Simulation summary

[PET-MAD-S 1.6 (machine-learned potential)] NbMo2WIr8Al4 (I4/mmm): S-wave velocity of the polycrystalline material = 3.021 km s⁻¹, θD from elastic constants = 410.6 K
[HSE06] Te6TiZr2, 2D sheet (remark: doubtful): D(E) averaged from about 0.4 eV below to about 0.4 eV above EF = 0.202 states/eV per atom